DFT results

Formula & Symmetry & Theory & Minimum manganese–oxygen bond distance d$_{min}$ [Å] & Minimum lanthanum–oxygen bond distance d$_{min}$ [Å] & Minimum barium–oxygen bond distance d$_{min}$ [Å] \\
\hline
Ba2La2Mn4O11 & Cmmm & r2SCAN+U & 1.89 & 2.57 & 2.82 \\